RPBE gives diffusion of the pair of substitutional S and a vacancy on Si sites along the coincidence interface of C54 TiSi2(001) with bcc Ta(110) (matched at 6:15 surface cells, rotated by 10.7°, Ta strained by 1.6% and 0.2%, with a the shortest axis and c the longest) (remark: the same calculation in r2SCAN missed its lab check; an idealized interface) an E_seg relative to the same defect in bulk TiSi₂ (negative = bound) of -1.95 eV.
r2SCAN predicts that diffusion of the pair of substitutional P and a vacancy on Si sites along the (113) twin boundary in C54 TiSi2 (axes ordered a < b < c) (remark: not checked against measurements) has an E_seg relative to the same defect in bulk TiSi₂ (negative = bound) of -1.76 eV.